Computed values

Compound & Symmetry & System & Method & Relative coherence contribution to the lattice thermal conductivity at 300 K (BTE, HSE06, mass of one element modified) [%] & Four-phonon scattering fraction for heat-carrying phonons at 300 K (BTE, HSE06, one element's mass changed) [%] & Λ$_{50}$% of κ$_L$ accumulation (300 K, BTE, HSE06, one element's mass changed) [nm] & a-axis lattice thermal conductivity at 300 K (BTE, HSE06, atomic mass of one element modified) [W/m·K] & Lattice thermal conductivity along the b axis at 300 K from the Boltzmann transport equation in HSE06 with the atomic mass of one element changed [W/m·K] & Lattice thermal conductivity along the c axis at 300 K (BTE, HSE06) with the atomic mass of one element altered [W/m·K] \\
\hline
magnesium cyanamide (MgCN$_2$) & #166 & temperature: 300, grain: 20, mass of: Mg, mass: 112.4 & Boltzmann equation in the hybrid HSE06, with Mg's mass set to 112.4 & 1.91 & 18.2 & 48.1 & 8.00 & 8.00 & 14.29 \\
baddeleyite-type tantalum oxynitride & - & temperature: 300, mass of: Ta, mass: 92.9 & Boltzmann equation in the hybrid HSE06, with Ta's mass set to 92.9 & 1.49 & 2.1 & 70.3 & 25.48 & 26.24 & 25.71 \\